compound & space group & method & theoretical band gap [eV] \\
\hline
tetragonal Cd5CrNi2O8 & P4/mmm, no. 123 & PBEsol & 0.00 \\